Computed values

FeCo2Ni2 in R-3m, No. 166, (10-11) face, 8.5 Å thick film
functional: EAM (force field)
specific surface energy: 2.1 J m⁻²

tetragonal SrHfO3 in I4/mcm, Ir substituting for Hf, 1 in 8
functional: HISS
remark: doubtful
calculated maximum gap around the Fermi energy: 2.640 eV
expt.: undoped SrHfO3 (cubic perovskite, Pm-3m): band gap 6.1 eV

RbMgCl3 in Pm-3m, neutral Mg interstitial, 40-atom cell, from the pure elements
functional: PET-OMat-S (machine-learned potential)
energy of formation: 3.1 eV

hexagonal tungsten(VI) oxide in P6/mmm, No. 191, Si-for-O substitution (site 1 of 2), 11.1% Si doping
functional: HSE06
remark: doubtful
total magnetic moment per cell: 0.167 μB
largest atomic spin magnetic moment: 0.131 μB

Zr6PS9Te2, sheet, far pair
functional: PBEsol
remark: doubtful
ionization potential (IP): 5.7 eV

VRu2Si in P4/mmm, No. 123
functional: optB88-vdW
remark: doubtful
density of states within about 0.4 eV of the Fermi energy: 0.937 states/eV per atom
spin polarization near the Fermi level: 49.91 %

Fe3Co2Ni7 in Amm2, neutral Co vacancy, 24-atom cell
functional: PBEsol
average outward relaxation of the first-neighbor shell around the defect: -0.023 Å
maximum change in position of a host atom: 0.066 Å

GaGeSb in R-3m, No. 166, (10-11) face, 14.5 Å thick film
functional: r2SCAN
density of states within about 0.2 eV of the Fermi energy: 0.275 states/eV per atom

NbMnAs in P-62m, No. 189, (10-10) face, 5.6 Å thick film
functional: HSE12s
remark: not the ground state
density of states within about 0.2 eV of the Fermi energy: 0.333 states/eV per atom
spin polarization near the Fermi level: -3.47 %
largest atomic spin magnetic moment: 4.187 μB

lithium hexafluorotitanate (Li2TiF6) in P-31m, No. 162
functional: RPA@r2SCAN
remark: doubtful: it includes the strain energy of another functional's geometry
ΔHf: -3.4 eV per atom

ZrTiSi in I4/mmm, No. 139, (001) face, 7.3 Å thick film
functional: LDA
electron work function: 3.5 eV

Ti5Rh3 in P63/mcm, neutral Rh vacancy, 32-atom cell
functional: optPBE-vdW
density of states within about 0.4 eV of the Fermi energy: 1.358 states/eV per atom

MgZn2S3 in Imm2, No. 44, (010) face, 11.6 Å thick film
functional: OFR2
electron affinity (EA): 3.6 eV

CoRuCuAl3 in I4/mmm, No. 139
functional: mBEEF
remark: doubtful: it includes the strain energy of another functional's geometry
ΔHf: -0.7 eV per atom

CdGaAsS in R3m, No. 160
functional: B1WC
calculated electronic band gap: 1.4 eV

lithium hexafluoroplumbate (Li2PbF6) in P-31m, No. 162, (11-20) face, 7.6 Å thick film
functional: r2SCAN
calculated minimum direct band gap: 0.827 eV

CsKCd2P2 in P-3m1
functional: r2SCAN
average electron effective mass: 0.08 m_0

BaCuSi in P213, No. 198, (001) face, 13.1 Å thick film
functional: r2SCAN+SOC
remark: doubtful: it includes the strain energy of another functional's geometry
specific surface energy: 0.8 J m⁻²

Mg2Zn3Ga4 in Fmmm, No. 69, (110) face, 8.8 Å thick film
functional: HSE06
remark: doubtful: it includes the strain energy of another functional's geometry
specific surface energy: 0.6 J m⁻²

Ti4CoPt3Si4 in Pm, No. 6
functional: HSE06
density of states within about 0.4 eV of the Fermi energy: 0.352 states/eV per atom

thallium oxychloride (TlOCl), Br-for-Cl substitution in a sheet, site fraction 1/8
functional: HSEsol
remark: doubtful
ionization potential (IP): 8.3 eV

Tl2ZrBr6 in C2/m, No. 12, (001) face, 12.2 Å thick film
functional: TM
calculated minimum direct band gap: 2.764 eV

Ba2Au4Zn3Ga in P-4m2, No. 115, neutral vacancy on the Zn sublattice (4-fold site), relative to the pure elements, supercell of 30 atoms
functional: PBEsol
energy of formation: 0.7 eV

CaZnIn in P31m, neutral Zn vacancy, 27-atom cell
functional: HSE06
density of states within about 0.4 eV of the Fermi energy: 0.426 states/eV per atom